First-principles data

Within r2SCAN on HSE06 geometries, the Cu(i)-Zr(Hf) complex in monoclinic HfO2 (charge 0, spin 1/2, about C1 symmetry, nucleus: Hf with 7 O at 2.07 to 2.27 Å and 1 Cu at 2.72 Å, 3.39 Å from the atom with the most spin) (remark: this charge is never the stable one) is found to have a spin-up minus spin-down electron count in the atom's Voronoi cell of 0.075 electrons. Within r2SCAN on HSE06 geometries, Al on Si's site next to a vacancy of C in 3C-SiC (space group F-43m) (3C polytype, charge 0, spin 1/2, about Cs symmetry, nucleus: Si with 3 C at 1.86 to 1.91 Å, 3.22 Å from the atom with the most spin, mean of 2 alike) is found to have a spin-up minus spin-down electron count in the atom's Voronoi cell of 0.110 electrons. The point defect Bi(Si) in diamond cubic Si (charge 0, spin 1/2, about Td symmetry, nucleus: Si with 4 Si at 2.36 Å, 3.86 Å from the atom with the most spin, mean of 12 alike) was studied in PBEsol on HSE06 geometries (remark: the cell is far too small for this state), where its spin-up minus spin-down electron count in the atom's Voronoi cell equals 0.009 electrons. Within DD-PBE0 on HSE06 geometries, Y on Hf's site in HfZrO4 (space group Pc) (polar orthorhombic phase, Hf and Zr in alternate (001) planes, charge 0, spin 1/2, about C1 symmetry, nucleus: Y with 7 O at 2.15 to 2.43 Å, part of the defect, 4.66 Å from the atom with the most spin) (remark: a lower, rearranged state exists; the defect's images may have set the spin's place) is found to have a spin-up minus spin-down electron count in the atom's Voronoi cell of 0.004 electrons.